According to r²SCAN, ZnRu2O6 (space group P321) has a shear modulus of 110 GPa, a Young's modulus of 285 GPa, a Poisson ratio of 0.29, a density of 6.58 g/cm³, a hydrostatic bulk modulus of 225 GPa and a universal anisotropy index of 0.54.